First-principles data

At the r2SCAN level, Cr3Nb2Si (#194) shows a states at the Fermi level per eV per atom of its element (Nb 4d) of 0.39, a states at the Fermi level per eV per atom of its element (Cr 3d) of 0.39 and a states at the Fermi level per eV per atom of its element (Si 3p) of 0.12. At the r2SCAN level, Al7AuSr2 (#99) shows a states at the Fermi level per eV per atom of its element (Sr 4d) of 0.27, a states at the Fermi level per eV per atom of its element (Au 5d) of 0.061 and a states at the Fermi level per eV per atom of its element (Al 3p) of 0.23. At the r2SCAN level, La7Ru2Ge2 (Imm2) shows a states at the Fermi level per eV per atom of its element (La 5d) of 0.93, a states at the Fermi level per eV per atom of its element (La 4f) of 0.099, a states at the Fermi level per eV per atom of its element (Ru 4d) of 0.31, a states at the Fermi level per eV per atom of its element (Ge 4s) of 0.010 and a states at the Fermi level per eV per atom of its element (Ge 4p) of 0.22. According to r2SCAN, MoRh2Pt6 (P42/mnm) has a states at the Fermi level per eV per atom of its element (Mo 4d) of 0.52, a states at the Fermi level per eV per atom of its element (Rh 4d) of 1.42 and a states at the Fermi level per eV per atom of its element (Pt 5d) of 0.88. According to r2SCAN, Ag2Pd8Rh (#12) has a states at the Fermi level per eV per atom of its element (Rh 4d) of 2.02, a states at the Fermi level per eV per atom of its element (Pd 4d) of 0.97 and a states at the Fermi level per eV per atom of its element (Ag 4d) of 0.12. According to r2SCAN, Zn2Ag5Sr (#71) has a states at the Fermi level per eV per atom of its element (Sr 4d) of 0.77, a states at the Fermi level per eV per atom of its element (Ag 4d) of 0.045 and a states at the Fermi level per eV per atom of its element (Zn 3d) of 0.005. According to r2SCAN, CuCoLa2C (#123) has a states at the Fermi level per eV per atom of its element (La 5d) of 0.54, a states at the Fermi level per eV per atom of its element (La 4f) of 0.062, a states at the Fermi level per eV per atom of its element (Co 3d) of 0.41, a states at the Fermi level per eV per atom of its element (Cu 3d) of 0.066 and a states at the Fermi level per eV per atom of its element (C 2p) of 0.053. At the r2SCAN level, InAg3Sr2Ge4 (#115) shows a states at the Fermi level per eV per atom of its element (Sr 4d) of 0.20, a states at the Fermi level per eV per atom of its element (Ag 4d) of 0.079, a states at the Fermi level per eV per atom of its element (In 5s) of 0.011, a states at the Fermi level per eV per atom of its element (In 5p) of 0.066, a states at the Fermi level per eV per atom of its element (Ge 4s) of 0.038 and a states at the Fermi level per eV per atom of its element (Ge 4p) of 0.41.